Calculated properties

HISS predicts that Ir₅SrZn₇ [C2, monoclinic] has a density of electronic states g(E) within roughly 0.4 eV on either side of the Fermi level of 0.331 states/eV per atom.
r2SCAN gives a neutral native Se interstitial (Seᵢ) in BiGeSe₂Y₄ [P2/m, monoclinic] (32-atom cell) a density of electronic states g(E) within roughly 0.4 eV on either side of the Fermi level of 0.264 states/eV per atom.
HSE12s gives a neutral Al-on-Mo antisite (next to 9 Al and 3 Ni) in Mo2NiAl9 [P1] (36-atom cell) a density of electronic states g(E) within roughly 0.4 eV on either side of the Fermi level of 0.234 states/eV per atom.
SCAN+rVV10 predicts that substitutional Zr on the W site (Zr_W) in AlO₄W [Cmmm, orthorhombic] (1 in 4) (remark: doubtful: the cells may differ in a second way, such as a distortion that only some of them made, so their differences needn't come from the stated change) has a density of electronic states g(E) within roughly 0.4 eV on either side of the Fermi level of 0.004 states/eV per atom.
r2SCAN predicts that substitutional Sb on the Hf site (Sb_Hf) in rock salt CHf (1 in 16) has a density of electronic states g(E) within roughly 0.4 eV on either side of the Fermi level of 0.145 states/eV per atom.
PBEsol gives Ti3Pd5 [P4/mmm] a density of electronic states g(E) within roughly 0.4 eV on either side of the Fermi level of 0.768 states/eV per atom.
optB88-vdW predicts that a neutral missing Ni atom (v_Ni) (site 1 of 3) in Al₃CoNi₃Pt [Pm, monoclinic] (24-atom cell) has a density of electronic states g(E) within roughly 0.4 eV on either side of the Fermi level of 0.606 states/eV per atom.
r2SCAN predicts that substitutional Ru on the Co site (Ru_Co) (site 2 of 2) in Co₄Hf₃Si₆Zr₃ [Amm2, orthorhombic] (1 in 12) has a density of electronic states g(E) within roughly 0.4 eV on either side of the Fermi level of 0.689 states/eV per atom.
PBEsol gives a neutral missing O atom (v_O) in IrLaO₆Sb [P312, trigonal] (27-atom cell) a density of electronic states g(E) within roughly 0.4 eV on either side of the Fermi level of 0.467 states/eV per atom, a spin polarisation near the Fermi level of -36.95 %, a net spin magnetisation per cell of 2.991 μ_B and a highest spin magnetic moment among all atomic sites of 0.514 μ_B.
rev-vdW-DF2 predicts that substitutional Hf on the Sn site (Hf_Sn) in alpha-OSn (1 in 16) has a density of electronic states g(E) within roughly 0.4 eV on either side of the Fermi level of 0.117 states/eV per atom.
HSE06 gives substitutional Nb on the Zr site (Nb_Zr) in C₃Hf₂Zr [P-3m1, trigonal] (25% Nb) a density of electronic states g(E) within roughly 0.4 eV on either side of the Fermi level of 0.136 states/eV per atom.
LDA gives substitutional Au on the Ta site (Au_Ta) in hexagonal Si₂Ta (16.7% Au) a density of electronic states g(E) within roughly 0.4 eV on either side of the Fermi level of 0.305 states/eV per atom.
PBEsol gives P substituting for Ge (site 2 of 5) in Ge7C [Pmm2] (14.3% P) a density of electronic states g(E) within roughly 0.4 eV on either side of the Fermi level of 0.206 states/eV per atom.
LDA gives Bi substituting for Sn in TiSnNbS6 [Cm] (25% Bi) a density of electronic states g(E) within roughly 0.4 eV on either side of the Fermi level of 0.330 states/eV per atom.
PBEsol gives substitutional Si on the Ga site (Si_Ga) (site 2 of 3) in Ga₄IrPd₃Y₂ [P-4m2, tetragonal] (1 in 12) (remark: doubtful: it relaxed to a cell whose proportions differ from the given one's by over 8%) a density of electronic states g(E) within roughly 0.4 eV on either side of the Fermi level of 0.533 states/eV per atom.
HISS predicts that substitutional P on the N site (P_N) (next to 1 Nb, 3 Ta and 2 V) in N₄NbTa₂V [Pmm2, orthorhombic] (1 in 16) has a density of electronic states g(E) within roughly 0.4 eV on either side of the Fermi level of 0.039 states/eV per atom.